Calculated properties

AgCuPdSn [F-43m] by MACE-MPA-0 (machine-learned potential) -> lowest optical phonon frequency at Γ (imaginary shown as negative) 101.2 cm-1
wolframite NiWO4, +3% uniaxial strain along [100] by DFT (PBEsol) (remark: not the ground state) -> lowest optical phonon frequency at Γ (imaginary shown as negative) 96.34 cm-1
Hg7S5Se2 [I-4m2] by Stillinger-Weber (force field) -> lowest optical phonon frequency at Γ (imaginary shown as negative) 29.12 cm-1
cubic GaAs, +4.5% shear strain between [110] and [001] by DFT (PBEsol) -> lowest optical phonon frequency at Γ (imaginary shown as negative) 261.2 cm-1
ordered SnSe1.5S0.5 [R-3m] by MACE-MPA-0 (machine-learned potential) -> lowest optical phonon frequency at Γ (imaginary shown as negative) 49.37 cm-1
zincite (ZnO) by PBE+D3(BJ) -> lowest optical phonon frequency at Γ (imaginary shown as negative) 87.26 cm-1
MgCdHg3Te5 [Imm2] by DFT (PBEsol) -> lowest optical phonon frequency at Γ (imaginary shown as negative) 20.24 cm-1
LaTiAl2O6 [R32] by MACE-MPA-0 (machine-learned potential) -> lowest optical phonon frequency at Γ (imaginary shown as negative) -227.4 cm-1
KLaHf2O6 [P4/mmm] by SevenNet-0 (machine-learned potential) -> lowest optical phonon frequency at Γ (imaginary shown as negative) -53.05 cm-1
Na2TaNbO6 [R3], +3% biaxial strain in the (0001) plane by SevenNet-0+D3(BJ) (machine-learned potential) -> lowest optical phonon frequency at Γ (imaginary shown as negative) 23.83 cm-1
Al2PAs [P3m1] by r2SCAN meta-GGA -> lowest optical phonon frequency at Γ (imaginary shown as negative) 50.83 cm-1, orientationally averaged electronic relative permittivity ε_r,∞ 7.792, mean long-wavelength refractive index 2.791
MgMnSc4Se8 [F-43m] by PET-OMat-S (machine-learned potential) -> lowest optical phonon frequency at Γ (imaginary shown as negative) 63.24 cm-1
Ba2ZnN2 [I4/mmm], -2% biaxial strain in the (100) plane by DFT-LDA -> lowest optical phonon frequency at Γ (imaginary shown as negative) 58.78 cm-1
InGaAl2P4 [P3m1] by DFT-LDA -> lowest optical phonon frequency at Γ (imaginary shown as negative) 53.34 cm-1
RbAu5 [P6/mmm] by MACE-MPA-0 (machine-learned potential) -> lowest optical phonon frequency at Γ (imaginary shown as negative) 51.32 cm-1
spinel MnCr2S4 by MACE-MPA-0 (machine-learned potential) (remark: not the ground state) -> lowest optical phonon frequency at Γ (imaginary shown as negative) 84.42 cm-1
CaPbSe2 [P4/mmm] by DFT (PBE) -> lowest optical phonon frequency at Γ (imaginary shown as negative) 48.06 cm-1
WIrCoNi [Pmmm] by SevenNet-l3i5 (machine-learned potential) -> lowest optical phonon frequency at Γ (imaginary shown as negative) 79.15 cm-1
In4AsN3 [P-43m], +2.25% uniaxial strain along [111], other dimensions held by GFN1-xTB (tight binding) -> lowest optical phonon frequency at Γ (imaginary shown as negative) 50.70 cm-1
PbGeSb2TeSe4 [Cm] by PET-OMat-S (machine-learned potential) -> lowest optical phonon frequency at Γ (imaginary shown as negative) -83.86 cm-1
GaAlB2N4 [Pmm2] by rVV10 -> lowest optical phonon frequency at Γ (imaginary shown as negative) 28.13 cm-1
MoS2, sheet by r2SCAN meta-GGA -> lowest optical phonon frequency at Γ (imaginary shown as negative) 283.6 cm-1
Mg2Pb [Fm-3m], +0.75% biaxial strain in the (001) plane by DFT (PBE) -> lowest optical phonon frequency at Γ (imaginary shown as negative) 161.4 cm-1
hcp Cu, +1.6% biaxial strain in the (0001) plane by MEAM (force field) -> lowest optical phonon frequency at Γ (imaginary shown as negative) 116.3 cm-1
In3Ga2As2Sb3 [Cm] by SevenNet-l3i5 (machine-learned potential) -> lowest optical phonon frequency at Γ (imaginary shown as negative) 36.49 cm-1
RhAl3 [Pm-3m], -1% uniaxial strain along [111] by DFT (PBEsol) -> lowest optical phonon frequency at Γ (imaginary shown as negative) 135.0 cm-1
SnPBr [P3m1], at 0.5 GPa by rVV10 -> lowest optical phonon frequency at Γ (imaginary shown as negative) 36.10 cm-1
Sr2InSbS6 [Pmm2] by PET-OMat-S (machine-learned potential) -> lowest optical phonon frequency at Γ (imaginary shown as negative) 34.85 cm-1
half-Heusler TiPtSn, -1.5% biaxial strain in the (001) plane by DFT (PBEsol) -> lowest optical phonon frequency at Γ (imaginary shown as negative) 187.0 cm-1, orientationally averaged electronic relative permittivity ε_r,∞ 19.82, mean long-wavelength refractive index 4.452
CdPTe3 [C2/m] by PBE+D3(BJ) -> lowest optical phonon frequency at Γ (imaginary shown as negative) -33.97 cm-1
TiNb2TaO8 [Pm] by SevenNet-0 (machine-learned potential) -> lowest optical phonon frequency at Γ (imaginary shown as negative) 57.98 cm-1
WSe3 [P4/nmm] by DFT (PBE) (remark: doubtful: it relaxed to a cell whose proportions differ from the given one's by over 8%) -> lowest optical phonon frequency at Γ (imaginary shown as negative) -75.68 cm-1